Calculated properties

Compound  Symmetry  Case  observed  Method  Remark  Result
PtCo3Fe  #11  pressurized to 12 GPa  -  HSE06  -  net moment 1.9 μB/atom
IrLaSbO6  #149  under biaxial strain of -4.5% in the (0001) plane, other dimensions fixed  -  LDA (VWN)  -  density of states within about 0.2 eV of the Fermi level 0.634 states/eV per atom; spin polarisation near the Fermi level -62.64 %; largest spin moment on one atom 0.488 μB
GaAlIn2Ti2Hf2  #25  -  -  MS-B86bl  -  density of states within about 0.4 eV of the Fermi level 0.707 states/eV per atom
ZrCa2O2Se2  #139  -  -  mBEEF  -  energy of formation -2.7 eV/atom
Al3Ni  #194  -  -  HSE06  -  volume 14 Å³/atom
CsGeBiI6  #163  -  -  HSE06  -  calculated band gap 3.1 eV
Al3P2Sb  Immm  -  -  LDA  -  calculated band gap 0.0 eV
Ag3AsS4  #31  -  -  PBEsol+D3  doubtful: it includes the strain energy of another functional's geometry  energy of formation -0.1 eV/atom
Mo4AlGeC2  P-6m2  on the lattice of Nb4AlGeC2  -  r2SCAN  -  bulk modulus 138 GPa
Zr2CrTi2Mn  Cmcm  -  -  r2SCAN  -  energy of formation 0.1 eV/atom
stannite SnZnCu2Se4  -  shear strain of +6.75% between the [110] and [001] directions  unstrained SnZnCu2Se4 (I-4): band gap 1.04 eV  PBEsol  -  calculated band gap 0.0 eV
Cu2ScYTe4  #10  -  -  SCAN0  -  calculated band gap 1.6 eV
CrW4Nb2Ta  #166  -  -  r2SCAN  -  elastic constant C33 389.4 GPa; elastic constant C44 116.3 GPa; Poisson's ratio (Hill average) 0.328; longitudinal speed of sound in a polycrystal 5.101 km/s; transverse speed of sound in a polycrystal 2.583 km/s; elastic Debye temperature 341.6 K
Li3MgO  Pm-3m  -  -  r²SCAN+rVV10  -  volume 14 Å³/atom
alpha-CW2  P-3m1  -  CW2 (phase not stated): Young's modulus 419.72 GPa (293 K)  HSE06  -  density of states within about 0.2 eV of the Fermi level 0.385 states/eV per atom; mean Fermi velocity 8.138 10⁵ m/s; shear modulus (Hill average) 181.3 GPa; Young's modulus (Hill average) 463.2 GPa; elastic constant C11 574.8 GPa; elastic constant C12 183.9 GPa
SnSc4Se3  #65  -1.5% isotropic strain within the (010) plane  -  rMS-RPBEl  -  density of states within about 0.2 eV of the Fermi level 0.427 states/eV per atom
Ni4PdCo3  #12  +1% isotropic strain within the (100) plane  -  PBEsol  -  longest distance from Pd to its first shell of neighbours 2.565 Å; strain normal to the (100) plane -1.126 %
C16H20S2  #2  -  -  HSE06+D3(BJ)  -  calculated smallest direct gap 3.378 eV
MgTi2O4  Fd-3m  -3.6% biaxial strain in the (111) plane  -  PBEsol  -  density of states within about 0.4 eV of the Fermi level 0.571 states/eV per atom; energy relative to the unstrained cell 24.42 meV/atom; mean in-plane stress, positive in tension -9.900 GPa
PbAgSeF  #129  -  -  r²SCAN+rVV10  -  hole mass (harmonic mean over directions) 0.629 m_e
Cu2ZnGeTe4  I-4  -  -  PBEsol  -  calculated band gap 0.0 eV
AgLaCaS2Se  #63  at the lattice parameters of PbLaAgS2Se  -  GW (G0W0 from r²SCAN)  -  calculated band gap 2.9 eV
Ti3Ni  I4/mmm  -  -  PBEsol  -  density of states within about 0.2 eV of the Fermi level 1.460 states/eV per atom
NaCuCdS2  P3m1  at 4.5 GPa  -  HSE06  -  volume 19 Å³/atom